DFT results

compound & symmetry & case & method & remark & result \\
\hline
dissociative ionization of gaseous ZrO(OH)$_2$ to ZrO(OH)⁺ + OH + 2e⁻ by electron impact & - & - & CCSD(T)//ωB97X-D3(BJ) & not checked against measurements & 0 K thermochemical threshold energy 11.96 eV \\
aqueous conversion of [Sr(C6H5O7)(H2O)5]⁻ (dodecahedral, singlet, ligand bound by 1 alcohol OH and 2 carboxyl O, protonated at coordinated alcohol O) to [Sr(C6H5O7)(H2O)6]⁻ (square antiprismatic, singlet, ligand bound by 2 carboxyl O, protonated at alcohol O) & - & balanced by liquid water; ligand, in any protonation state: citrate & PBE0-D3(BJ)/SMD//B3LYP-D4 with no outer waters & not checked against measurements & standard Gibbs energy change at 25 °C 15.1 kJ/mol \\
atomic nitrogen incorporated interstitially in tetragonal MoSi$_2$ just below its Si-terminated (112) facet & - & N coverage of 1.2 atoms/nm², most favorable site 2.15 to 4.3 Å beneath the surface & r2SCAN+rVV10 on rescaled rev-vdW-DF2 geometries & the same calculation in rev-vdW-DF2 missed its lab check on pure metals & reaction energy ΔE for NH$_3$(g) → absorbed N + 3/2 H$_2$(g) (ΔE < 0 exothermic) 3.09 eV; energy relative to the adsorbed state N* 3.11 eV \\
oxygen vacancy near the a-SiO$_2$/a-InGaZnO$_4$ interface & - & z = 6.4 Å into a-InGaZnO$_4$ (z = 0 at interface 1), bonding neighbors: 1 Ga, 1 In, 1 Zn & r2SCAN & one site in one model; shallow levels aren't counted; a nearby site is lower; a lower state of another sort isn't counted; a lower structure may be missing & thermodynamically stable charge state for all Fermi levels in the gap of amorphous InGaZnO$_4$ 2 e \\
SnS-type SnTe monolayer & - & biaxial strain ε = +4%, relaxation started from a polar configuration & HSE06 on r2SCAN+rVV10 geometries & not checked against measurements & valence band maximum relative to the vacuum above (at 0.76 of the way from Γ to X) -4.865 eV; conduction band minimum relative to the vacuum above (at 0.80 of the way from Γ to X) -3.441 eV \\
*HCHO → *CH$_2$ + *O on RuAl(100) (Al-terminated) & - & - & harmonic transition-state theory on optB88-vdW//rev-vdW-DF2 & the same calculation in rev-vdW-DF2 missed its lab check on barriers & log10(k$_f$/s⁻¹) at 200 °C 5.3; log10(k$_f$/s⁻¹) at 300 °C 6.7; log10(k$_f$/s⁻¹) at 400 °C 7.7; log₁₀(k_−1/s⁻¹), reverse step, per site with θ = 1 for each reacting adsorbate, T = 300 °C 1.1; common logarithm of the reaction probability per molecule striking the surface from the gas at 300 °C 0.0 \\
gas-phase reaction PH2(NCO) → PH2 + NCO & - & - & a collision-limit estimate on r2SCAN-D4//PBE0-D3(BJ) & not checked against measurements & log10(k∞,max/s⁻¹) at 200 °C -18.9; log10(k∞,max/s⁻¹) at 300 °C -12.5; log10(k∞,max/s⁻¹) at 400 °C -8.0 \\
gas-phase dissociative electron attachment e⁻ + GeMeI2 → GeI2⁻ + CH3 & - & - & B2GP-PLYP-D3(BJ)//ωB97X-D3(BJ) & not checked against measurements & 0 K thermochemical threshold energy -0.43 eV \\
ordered Hf$_{0.5}$Zr$_{0.5}$O$_2$ & Pc, monoclinic & (H$_{\mathrm{i}}$–V$_{\mathrm{O}}$) defect complex, polar orthorhombic phase, Hf and Zr in alternate (001) planes, charge -1, at a 4-fold site of O, C1 symmetry, local vibrational mode: the highest of 2 & r2SCAN & - & ν$_{harm}$ 1597 1/cm; wavenumber ν̃ in the harmonic approximation for ²H on the defect's H site 1137 1/cm \\
the reaction Ru(CH2CHCHCH2)(PhEt)* → Ru(PhEt)* + CH2CHCHCH2* on Ru(0001) precovered with 0.6 PhEt per nm² & - & 1.59 nm² cell, PhEt: ethylbenzene & harmonic transition-state theory on rev-vdW-DF2 & this method missed its lab check on clean surfaces' barriers; DFT didn't follow the whole path; may be too fast, as any rise to the separated fragments isn't counted & log10(k$_f$/s⁻¹) at 200 °C 9.0; log10(k$_f$/s⁻¹) at 300 °C 9.8; log10(k$_f$/s⁻¹) at 400 °C 10.5; log10 γ (reaction probability per gas-phase collision with the surface, no blocking by the layer, 300 °C) 0.0 \\
low-density a-InGaZnO$_4$ model with ρ = 5.53 g·cm⁻³ & - & Ga atom (neighbours O at 1.77, 1.77 and 1.80 Å; nearest metal In at 3.17 Å; 2.23 Å from the defect) at an O vacancy (charge +2; the missing O was bonded to 2 In, 1 Ga and 1 Zn; nearest metals Ga at 2.2 Å, In at 2.3 Å, In at 2.6 Å, Zn at 3.7 Å and Zn at 3.7 Å) & LAK ΔSCF on r2SCAN geometries & not checked against measurements; a learned potential made the glass; includes a lasting rearrangement of the glass; without the cell's charged background, about 0.2 eV higher per unit of positive charge & gallium 2p core-level binding energy minus its mean value in the film without defects 0.91 eV \\
InP (indium phosphide) & F$\bar{4}$3m, cubic & V_In at the perfect screw dislocation core, Burgers vector 1/2⟨110⟩, line along ⟨110⟩, core structure: glide set, reconstructed with a double period, one defect per 16.7 Å of line & HSE06 on r2SCAN geometries & not checked against measurements; a neighbour fills the vacancy at the core or in the bulk & lowest-formation-energy charge state in the dislocation core, E$_F$ at midgap 1 e; ground-state charge of the defect in bulk material away from the dislocation, E$_F$ at the middle of the band gap 1 e; (+1/-1) transition level above the bulk valence band maximum for the defect at the dislocation core 0.89 eV; charge transition level ε(+3/+1) in the bulk, relative to the VBM 0.39 eV; charge transition level ε(+1/-3) in the bulk, relative to the VBM 1.08 eV \\